{"formula": "a-InGaZnO4 at a low density of 5.24 g/cm³", "case": "Zn atom (neighbours O at 1.95, 1.99 and 2.03 Å; H at 1.65 Å; nearest metal Ga at 2.74 Å; 1.65 Å from the defect) at an O vacancy holding one H (charge -1; as H on metal; the missing O was bonded to 2 Ga and 1 Zn; nearest metals Ga at 1.4 Å, Ga at 1.4 Å, Zn at 1.9 Å, Ga at 3.8 Å and In at 3.8 Å)", "xc": "HSE06 ΔSCF on r2SCAN geometries", "remark": "not checked against measurements; a learned potential made the glass; metals trap two of the electrons, and in HSE06 such forms are almost never as stable as charge +1; without the cell's charged background, about 0.2 eV higher per unit of positive charge", "core-level Zn 2p binding-energy shift (relative to its element's mean in the defect-free film) [eV]": -0.04}